First-principles data

r²SCAN+rVV10 run on polar orthorhombic (Pca21) ZrO2 with In on 6.25% of the cation sites and compensating vacancies on 1.56% of the O sites, (001) film at +2% biaxial strain, one quasi-random Zr30In2O63 cell, single domain, axis 1 the long one and 3 along the polarization as counted from fluorite (remark: not checked against measurements) finished: second-order elastic constant C11 = 248 GPa, second-order elastic constant C22 = 351 GPa, second-order elastic constant C33 = 346 GPa, second-order elastic constant C23 = 110 GPa, second-order elastic constant C13 = 76 GPa, second-order elastic constant C12 = 78 GPa
r²SCAN run on a-InGaZnO (In:Ga:Zn = 3:2:1), Zn atom (bonded to 4 O at 1.89 to 2.05 Å) (the lower in coupling of 2 such), pristine, quenched model 2 (remark: such values missed their lab check; a learned potential made the glass) finished: ⁶⁷Zn quadrupole coupling C_Q (eQV_zz/h) = -26.9 MHz, η_Q = 0.83